Simulation summary

* W3MoS8 (Imm2, no. 44), -1% uniaxial strain along [100]: GFN1-xTB (tight binding) mean electron effective mass 0.89 m_e
* AgSbO2 (P4mm, no. 99): r²SCAN mean electron effective mass 0.49 m_e
* SiGe (R3m, no. 160), +1% biaxial strain in the (11-20) plane, other dimensions held: GGA-PBEsol (remark: doubtful) mean electron effective mass 0.27 m_e
* PbBi2Se4, sheet, +3% uniaxial strain in its plane, at right angles to a shortest lattice vector, other dimensions held: WC mean electron effective mass 0.11 m_e
* Sr7CaTi8O24 (Pm-3m, no. 221), -1% biaxial strain in the (111) plane: GGA-PBE mean electron effective mass 0.57 m_e
* Cs2FCl (R-3m, no. 166): vdW-DF-cx mean electron effective mass 0.41 m_e
* Cd5ZnSSe5 (Cm, no. 8), +1.2% uniaxial strain along [010]: LAK mean electron effective mass 0.13 m_e
* Pb2ZrTiO6 (Amm2, no. 38), -2.25% biaxial strain in the (001) plane: PBE+U mean electron effective mass 0.34 m_e
* VCoSi (F-43m, no. 216), -3% biaxial strain in the (001) plane: GGA-PBE mean electron effective mass 0.24 m_e
* Ga5AlP5As (Cm, no. 8), +1% biaxial strain in the (001) plane, other dimensions held: LDA (remark: doubtful) mean electron effective mass 0.23 m_e
* PbZnSe2 (P3m1, no. 156): r2SCAN+rVV10 mean electron effective mass 0.37 m_e
* In2GaScN4 (Pm, no. 6), on the lattice of In2GaAlN4: rSCAN mean electron effective mass 0.22 m_e